{"formula": "Co2ZrP2", "sg": "P-3m1, no. 164", "xc": "WC", "remark": "without LO-TO splitting", "ω_max(Γ) [cm⁻¹]": 421}
{"formula": "beryllium monoxide", "sg": "P42/mnm, no. 136", "case": "+2% strain applied along the [110] axis", "xc": "LDA", "E_strain [meV atom⁻¹]": 2.807, "longitudinal stress in uniaxial tension (+) or compression (−) [GPa]": 6.910}
{"formula": "Al3Ru2", "sg": "P-3m1, no. 164", "xc": "HSE06", "heat of formation [eV per atom]": -0.56}
{"formula": "B3 beryllium telluride", "case": "[110], [001] shear strain component = +0.75%", "xc": "r2SCAN", "calculated E_g (direct) [eV]": 3.961, "experiment": "unstrained BeTe (zinc blende, F-43m): smallest direct gap = 4.1 eV (300 K, optical reflection)"}